| Crystal | Symmetry | Method | Cell parameter a [Å] | b [Å] | Cell parameter along the c axis [Å] |
|---|---|---|---|---|---|
| triclinic SrMn<sub>2</sub>Si<sub>2</sub>O<sub>8</sub> | P1 | PBE+U | 5.088 | 5.138 | 7.926 |